HSE06+D3(BJ) predicts that Ge1 N2 Sn1(010) (space group Ima2, #46) (7.7 Å film) has an ionization potential of 5.1 eV.